Computed values

1. TaZrN2 (Pmc21): PET-OMAD-S (machine-learned potential) (remark: without LO-TO splitting) highest phonon wavenumber at q = 0 (without LO–TO splitting) 594 cm⁻¹
2. TiAg (P4/mmm): PBEsol+SOC mean density of states in a window of roughly ±0.2 eV centred on E$_F$ 1.311 states/eV per atom, ⟨v$_F$⟩ 3.639 10⁵ m/s
3. AgCd$_2$AlTe$_4$ (I-42m), +3% equibiaxial strain in (001), other strain components zero: PET-OMAD-S (machine-learned potential) strain energy 15.78 meV atom⁻¹, average of the two in-plane principal stresses (tension taken as positive) 2.441 GPa
4. Pb2BiNbO6 (R3): r²SCAN+rVV10 volume 15.7 Å3/atom
5. HfTa$_2$V$_3$C$_6$ (P4/mmm): optPBE-vdW heat of formation -0.58 eV per atom
6. MgTiRhTl (F-43m): DFT-LDA (remark: doubtful) static ε$_r$ 43.2
7. Li2CsCl3 (Immm): r2SCAN meta-GGA heat of formation -2.14 eV per atom
8. Y6WO12 (R-3), -2.4% uniaxial strain along [0001]: DD-RSH-CAM calculated electronic band gap 5.95 eV